Compound, Symmetry, System, Method, Remark, Energy of formation [eV]
Hf5C3Sn2, "P-1, triclinic", "neutral Sn on the Hf site (site 2 of 3), 30-atom cell, from the pure elements", WC, doubtful: it includes the strain energy of another functional's geometry, 4.4
indium aluminum arsenide (In3AlAs4), "P-4m2, tetragonal", "neutral In self-interstitial, 32-atom cell, from the pure elements", SevenNet-l3i5 (machine-learned potential), -, 2.2
intermetallic Ca3Mg4La, "P4/mmm, tetragonal", "neutral Mg vacancy (next to 4 Ca and 4 La), 32-atom cell, from the pure elements", HSE, doubtful: it includes the strain energy of another functional's geometry, 1.2
In2Ga4N5As, P3, "neutral Ga interstitial, 36-atom cell, from the pure elements", r²SCAN, -, 5.9
intermetallic FePt12In3, "P4/mmm, tetragonal", "neutral Pt vacancy (site 3 of 5), 32-atom cell, from the pure elements", r²SCAN, -, 1.2
In2GaP2As, "Pm, monoclinic", "neutral Ga vacancy (next to 1 As and 3 P), 24-atom cell, from the pure elements", DFT-LDA, doubtful: it includes the strain energy of another functional's geometry, 3.9
Ge6Si5C3, "Cm, monoclinic", "neutral Si vacancy (site 5 of 5), 28-atom cell, from the pure elements", rev-vdW-DF2, doubtful: it includes the strain energy of another functional's geometry, 1.1
Nb2WMoSi8, Cmm2, "neutral Nb vacancy (site 1 of 2), 36-atom cell, from the pure elements", r²SCAN, -, 4.4
strontium platinum nickel antimonide (Sr2PtNi3Sb4), "P-4m2, tetragonal", "neutral Pt on the Sb site (site 2 of 3), 30-atom cell, from the pure elements", optB88-vdW, doubtful: it includes the strain energy of another functional's geometry, -0.2
intermetallic Nb2Mo3, "P4/mmm, tetragonal", "neutral Mo vacancy (site 2 of 4), 40-atom cell, Mo-rich", r2SCAN+rVV10, doubtful: it includes the strain energy of another functional's geometry, 3.3
intermetallic MgPd4In3, "I4/mmm, tetragonal", "neutral Pd on the Mg site, 32-atom cell, from the pure elements", optB86b-vdW, doubtful: it includes the strain energy of another functional's geometry, 0.9
copper zinc oxide (Cu5ZnO8), "F-43m, cubic", "neutral Cu vacancy (4-fold site), 28-atom cell, from the pure elements", GGA-PBEsol, -, 2.5